r2SCAN on HSE06 geometries gives a Tiᵢ center in ZB gallium(III) arsenide (charge +2, spin 1, about C3v symmetry, nucleus: As with 4 Ga at 2.38 to 2.47 Å, 5.05 Å from the atom with the most spin, mean of 3 alike) (remark: the isotropic part lacks core polarization; in a test radical the isotropic part was over 25% off the all-electron value) an isotropic part of the ⁷⁵As hyperfine interaction of 11.4 MHz and a ⁷⁵As anisotropic hyperfine constant b (A∥ = a + 2b) of -0.47 MHz.